First-principles data

HSE06 run on MgZnS2 [P-4m2], temperature: 300 finished: lattice thermal conductivity in its best direction at 300 K by the Boltzmann equation in HSE06 = 18.71 W/(m K), mean lattice thermal conductivity with one isotope of each element at 300 K by the Boltzmann equation in HSE06 = 18.40 W/(m K), share of the heat-carrying phonons' scattering that is by four-phonon collisions at 300 K by the Boltzmann equation in HSE06 = 9.3 %, free path beyond which half of the heat is carried at 300 K by the Boltzmann equation in HSE06 = 90.8 nm, lattice thermal conductivity along a at 300 K by the Boltzmann equation in HSE06 = 18.71 W/(m K), lattice thermal conductivity along b at 300 K by the Boltzmann equation in HSE06 = 18.71 W/(m K)
HSE06 run on MgCdO2 [R-3m], temperature: 300 finished: lattice thermal conductivity in its best direction at 300 K by the Boltzmann equation in HSE06 = 8.21 W/(m K), mean lattice thermal conductivity with one isotope of each element at 300 K by the Boltzmann equation in HSE06 = 8.13 W/(m K), share of the heat-carrying phonons' scattering that is by four-phonon collisions at 300 K by the Boltzmann equation in HSE06 = 8.4 %, free path beyond which half of the heat is carried at 300 K by the Boltzmann equation in HSE06 = 18.6 nm, lattice thermal conductivity along a at 300 K by the Boltzmann equation in HSE06 = 8.21 W/(m K), lattice thermal conductivity along b at 300 K by the Boltzmann equation in HSE06 = 8.21 W/(m K)
HSE06 run on barium metasilicate [R-3m], temperature: 300 finished: lattice thermal conductivity in its best direction at 300 K by the Boltzmann equation in HSE06 = 5.84 W/(m K), mean lattice thermal conductivity with one isotope of each element at 300 K by the Boltzmann equation in HSE06 = 4.15 W/(m K), share of the heat-carrying phonons' scattering that is by four-phonon collisions at 300 K by the Boltzmann equation in HSE06 = 6.2 %, free path beyond which half of the heat is carried at 300 K by the Boltzmann equation in HSE06 = 22.0 nm, lattice thermal conductivity along a at 300 K by the Boltzmann equation in HSE06 = 3.28 W/(m K), lattice thermal conductivity along b at 300 K by the Boltzmann equation in HSE06 = 3.28 W/(m K)
HSE06 run on Ba4ZrO6 [R-3c] finished: lattice thermal conductivity in its best direction at 300 K by the Boltzmann equation in HSE06 = 2.38 W/(m K)
HSE06 run on Cr2SiO4 [Fddd], temperature: 300 (remark: without scattering by spins) finished: lattice thermal conductivity in its best direction at 300 K by the Boltzmann equation in HSE06 = 23.13 W/(m K), mean lattice thermal conductivity with one isotope of each element at 300 K by the Boltzmann equation in HSE06 = 14.82 W/(m K), lattice thermal conductivity along a at 300 K by the Boltzmann equation in HSE06 = 14.67 W/(m K), lattice thermal conductivity along b at 300 K by the Boltzmann equation in HSE06 = 6.40 W/(m K), lattice thermal conductivity along c at 300 K by the Boltzmann equation in HSE06 = 23.13 W/(m K)
HSE06 run on LiAlSe2 [I-42d] finished: lattice thermal conductivity in its best direction at 300 K by the Boltzmann equation in HSE06 = 14.48 W/(m K)
HSE06 run on MnVO4 [Cmcm], temperature: 300 (remark: without scattering by spins) finished: lattice thermal conductivity in its best direction at 300 K by the Boltzmann equation in HSE06 = 10.64 W/(m K), mean lattice thermal conductivity with one isotope of each element at 300 K by the Boltzmann equation in HSE06 = 9.00 W/(m K), lattice thermal conductivity along a at 300 K by the Boltzmann equation in HSE06 = 9.93 W/(m K), lattice thermal conductivity along b at 300 K by the Boltzmann equation in HSE06 = 6.39 W/(m K), lattice thermal conductivity along c at 300 K by the Boltzmann equation in HSE06 = 10.64 W/(m K)
HSE06 run on hafnium(IV) oxide [P42/nmc], temperature: 300 finished: lattice thermal conductivity in its best direction at 300 K by the Boltzmann equation in HSE06 = 4.32 W/(m K), mean lattice thermal conductivity with one isotope of each element at 300 K by the Boltzmann equation in HSE06 = 4.14 W/(m K), share of the heat-carrying phonons' scattering that is by four-phonon collisions at 300 K by the Boltzmann equation in HSE06 = 15.6 %, free path beyond which half of the heat is carried at 300 K by the Boltzmann equation in HSE06 = 1.6 nm, lattice thermal conductivity along a at 300 K by the Boltzmann equation in HSE06 = 4.32 W/(m K), lattice thermal conductivity along b at 300 K by the Boltzmann equation in HSE06 = 4.32 W/(m K); vs expt.: HfO2 (monoclinic, P21/c): thermal conductivity = 1.14 W/(m K)